Simulation summary

[N12-SX] RbLi2BrCl2 (space group Immm, no. 71), uniaxial strain ε = +0.8% along [010]: theoretical band gap Eg = 6.10 eV
[hybrid DFT (HSE06)] alpha-Zn2V2O7 (space group C2/c): theoretical band gap Eg = 3.99 eV
[DFT (PBEsol)] Ba2ZrS2Te2 (space group I4/mmm): theoretical band gap Eg = 0.00 eV
[DFT (r2SCAN)] CeScNi2Bi2 (space group P-4m2, no. 115): theoretical band gap Eg = 0.00 eV
[rev-vdW-DF2] Hf2Zr2S5Te3 (space group Pm, no. 6), -3.6% axial strain along [001] at fixed cross-section: theoretical band gap Eg = 0.00 eV
[DFT (r2SCAN)] MgLaLuO4 (space group Aem2, no. 39), pressure: 4 GPa: theoretical band gap Eg = 4.40 eV
[hybrid DFT (HSE06)] Ti10ON (space group P-1, no. 2), uniaxial strain ε = -1% along [001]: theoretical band gap Eg = 0.00 eV
[hybrid DFT (HSE06)] CsPrCdSe3 (space group Cmcm, no. 63), ε_biax = -1% in the (001) plane (remark: doubtful): theoretical band gap Eg = 3.09 eV
[EV93] chalcopyrite ZnGeAs2 (space group I-42d): theoretical band gap Eg = 0.62 eV; vs lab value: band gap 1.15 eV (chalcopyrite, 300 K)
[DFT (r2SCAN)] VW3 (space group Immm, no. 71), ε_biax = -2.4% in the (010) plane: theoretical band gap Eg = 0.00 eV
[hybrid DFT (HSE06)] H4CrO2I2 (space group Pmna), at 2.5 GPa: theoretical band gap Eg = 2.69 eV
[TM] LaAg3O4 (space group Pm-3n, no. 223): theoretical band gap Eg = 0.00 eV
[r²SCAN0] LaAuO3 (space group Ama2, no. 40), same cell size and shape as LaCuO3: theoretical band gap Eg = 4.64 eV
[hybrid DFT (HSE06)] CdAuP (space group P6_3/mmc, no. 194), same cell size and shape as CaAuP: theoretical band gap Eg = 0.00 eV
[DFT (r2SCAN)] TiIrCu4 (space group F-43m, no. 216): theoretical band gap Eg = 0.00 eV
[DFT (r2SCAN)] Ca3Ni7SiGe (space group R3m, no. 160): theoretical band gap Eg = 0.00 eV